First-principles data

Calculations on an O atom (bonded to 1 In and 2 Ga; 2.73 Å from the defect) (the lower in coupling of 2 such) at an O vacancy holding two H (charge +2; as one H on metal and a hydroxyl; the missing O was bonded to 1 In, 2 Ga and 1 Zn; nearest metals Ga at 1.8 Å, Ga at 2.3 Å, In at 2.4 Å, Zn at 2.8 Å and Ga at 3.4 Å) in amorphous InGaZnO_x (In/Ga/Zn molar ratio 2/3/1) with LAK on r²SCAN geometries (remark: such values missed their lab check; a learned potential made the glass) yield a NQCC C_Q for ¹⁷O of 3.37 MHz.
Calculations on an O atom (neighbours Ga at 1.87 Å (which has 4 O), In at 2.08 Å (5 O), In at 2.19 Å (6 O); 3.76 Å from the defect) at an O vacancy (charge 0; the missing O was bonded to 2 In, 1 Ga and 1 Zn; nearest metals Zn at 1.5 Å, Ga at 1.6 Å, In at 2.7 Å, In at 2.7 Å and Zn at 3.2 Å) in amorphous InGaZnO_x (In/Ga/Zn molar ratio 2/1/2) with r²SCAN (remark: such values missed their lab check; a learned potential made the glass) yield a NQCC C_Q for ¹⁷O of 3.85 MHz and an EFG tensor asymmetry of 0.32.
With HSE06 on r²SCAN geometries, we obtain for an O atom (bonded to 1 In and 2 Ga; 3.84 Å from the defect) at two interstitial H from a split H2 (charge 0; as one H on metal and a hydroxyl; the metals nearest to either H are Zn at 1.9 Å, In at 1.9 Å, Ga at 2.4 Å, In at 2.5 Å and Zn at 3.2 Å) in reduced-density amorphous InGaZnO<sub>4</sub> (ρ = 4.75 g cm⁻³) (remark: such values missed their lab check; a learned potential made the glass) a NQCC C_Q for ¹⁷O of 4.27 MHz.
Calculations on an O atom (bonded to 2 In and 1 Ga; 1.26 Å from the defect) at interstitial H (charge +1; as a hydroxyl; nearest metals Ga at 2.4 Å, Ga at 2.5 Å, In at 2.6 Å, In at 2.6 Å and In at 2.7 Å) in amorphous indium-gallium oxide (1:1 In:Ga) with HSE06 on r²SCAN geometries (remark: such values missed their lab check; a learned potential made the glass) yield a NQCC C_Q for ¹⁷O of 2.17 MHz.
With HSE06 on r²SCAN geometries, we obtain for an O atom (bonded to 3 Ga; 2.88 Å from the defect) at interstitial H (charge +1; as a hydroxyl; nearest metals Ga at 2.3 Å, Ga at 2.4 Å, Ga at 2.7 Å, Ga at 2.7 Å and Ga at 3.0 Å) in glassy Ga<sub>2</sub>O<sub>3</sub> (remark: such values missed their lab check; a learned potential made the glass) a NQCC C_Q for ¹⁷O of 5.27 MHz.
Calculations on an O atom (bonded to 2 In and 2 Zn; 3.75 Å from the defect) at an O vacancy with one H 4.4 Å away (charge -1; as H on metal; the missing O was bonded to 3 In; the metals nearest to the vacant site are In at 1.5 Å, In at 2.2 Å, Ga at 2.5 Å, In at 2.7 Å and In at 3.5 Å) in amorphous InGaZnO_x (In/Ga/Zn molar ratio 3/1/2) with HSE06 on r²SCAN geometries (remark: such values missed their lab check; a learned potential made the glass; it may ionize in a larger cell; metals trap two of the electrons, and in HSE06 such forms are almost never as stable as charge +1; includes a lasting rearrangement of the glass) yield a NQCC C_Q for ¹⁷O of -0.91 MHz.
Calculations on an O atom (bonded to 2 In and 1 Zn; 2.84 Å from the defect) at an O vacancy holding one H (charge -1; as H on metal; the missing O was bonded to 3 In and 2 Zn; nearest metals In at 1.8 Å, Zn at 2.1 Å, In at 2.3 Å, In at 2.8 Å and Zn at 2.9 Å) in amorphous indium-zinc oxide (1:2 In:Zn) with r²SCAN (remark: such values missed their lab check; a learned potential made the glass; it may ionize in a larger cell; metals trap two of the electrons, and in HSE06 such forms are almost never as stable as charge +1) yield a NQCC C_Q for ¹⁷O of 3.33 MHz and an EFG tensor asymmetry of 0.61.
With HSE06 on r²SCAN geometries, we obtain for an O atom (bonded to 3 In and 1 Ga at 2.06 to 2.32 Å) in amorphous In-Ga-Zn oxide (In:Ga:Zn = 3:1:1) (defect-free, quenched sample 5) (remark: such values missed their lab check; a learned potential made the glass) a NQCC C_Q for ¹⁷O of -1.38 MHz.
Calculations on an O atom (bonded to 1 In and 2 Zn at 1.89 to 2.07 Å) in amorphous In-Zn oxide (In:Zn = 1:5) (defect-free, quenched sample 4) with HSE06 on r²SCAN geometries (remark: such values missed their lab check; a learned potential made the glass; the sign means little, as η is near 1) yield a NQCC C_Q for ¹⁷O of 3.43 MHz.
Calculations on an O atom (bonded to 1 In and 2 Ga; 3.57 Å from the defect) at an O vacancy (charge +2; the missing O was bonded to 1 In, 1 Ga and 1 Zn; nearest metals Zn at 2.4 Å, Ga at 2.8 Å, In at 2.9 Å, Ga at 3.1 Å and Ga at 3.2 Å) in amorphous In-Ga-Zn oxide (In:Ga:Zn = 1:2:1) with r²SCAN (remark: such values missed their lab check; a learned potential made the glass) yield a NQCC C_Q for ¹⁷O of 4.51 MHz and an EFG tensor asymmetry of 0.02.
Calculations on an O atom (bonded to 2 Ga and 2 Zn; to 2 Ga and 1 Zn without the defect; 3.07 Å from the defect) at an O vacancy holding one H (charge +1; as H on metal; the missing O was bonded to 2 Ga and 1 Zn; nearest metals Ga at 1.8 Å, Zn at 2.0 Å, Ga at 2.8 Å, Zn at 3.3 Å and Ga at 3.5 Å) in amorphous In-Ga-Zn oxide (In:Ga:Zn = 1:3:2) with HSE06 on r²SCAN geometries (remark: such values missed their lab check; a learned potential made the glass; includes a lasting rearrangement of the glass) yield a NQCC C_Q for ¹⁷O of -3.25 MHz.
Calculations on an O atom (bonded to 4 Zn at 1.92 to 2.06 Å) in amorphous InGaZnO_x (In/Ga/Zn molar ratio 1/1/2) (quenched structure 8, no defects) with r²SCAN (remark: such values missed their lab check; a learned potential made the glass) yield a NQCC C_Q for ¹⁷O of -2.47 MHz and an EFG tensor asymmetry of 0.80.
Calculations on an O atom (bonded to 3 In and 1 Zn; 3.86 Å from the defect) at an O vacancy holding one H (charge -1; as H on metal; the missing O was bonded to 4 In; nearest metals In at 1.7 Å, In at 2.4 Å, In at 2.4 Å, In at 2.8 Å and Zn at 3.4 Å) in amorphous indium-zinc oxide (5:1 In:Zn) with LAK on r²SCAN geometries (remark: such values missed their lab check; a learned potential made the glass; metals trap two of the electrons, and in HSE06 such forms are almost never as stable as charge +1) yield a NQCC C_Q for ¹⁷O of -1.06 MHz.
With HSE06 on r²SCAN geometries, we obtain for an O atom (bonded to 2 Ga and 1 Zn; 3.47 Å from the defect) at interstitial H (charge -1; as H on metal; nearest metals Ga at 1.5 Å, Zn at 2.1 Å, Ga at 2.7 Å, Zn at 2.9 Å and Ga at 3.1 Å) in amorphous gallium-zinc oxide (1:1 Ga:Zn) (remark: such values missed their lab check; a learned potential made the glass; usually not the lowest form at this charge) a NQCC C_Q for ¹⁷O of 6.16 MHz.
Calculations on an O atom (bonded to 3 In and 2 Zn; to 2 In and 2 Zn without the defect; 2.80 Å from the defect) at an O vacancy with one H 3.7 Å away (charge +1; as H on metal; the missing O was bonded to 3 In and 1 Zn; the metals nearest to the vacant site are Zn at 1.6 Å, In at 2.1 Å, In at 2.6 Å, Zn at 3.0 Å and In at 3.0 Å) in amorphous InGaZnO_x (In/Ga/Zn molar ratio 5/1/3) with r²SCAN (remark: such values missed their lab check; a learned potential made the glass) yield a NQCC C_Q for ¹⁷O of -1.69 MHz and an EFG tensor asymmetry of 0.45.
With r²SCAN, we obtain for an O atom (bonded to 3 Ga; 2.78 Å from the defect) at an O vacancy holding one H (charge +1; as H on metal; the missing O was bonded to 3 Ga; nearest metals Ga at 1.7 Å, Ga at 1.8 Å, Ga at 2.6 Å, Ga at 3.3 Å and Ga at 3.4 Å) in amorphous gallium-zinc oxide (5:1 Ga:Zn) (remark: such values missed their lab check; a learned potential made the glass; includes a lasting rearrangement of the glass) a NQCC C_Q for ¹⁷O of 6.00 MHz and an EFG tensor asymmetry of 0.42.